When KV4O2F5 [Pmm2] is calculated with r²SCAN+U, the density is 4.15 g cm⁻³ and the energy relative to the most stable decomposition products is 101 meV/atom.